Task: estimate the SCAN result for the (010) surface of Ge$_2$SiC$_3$ (Cm) (film thickness 6.4 Å).
Answer: E$_{vac}$ − E$_{CBM}$ 4.51 eV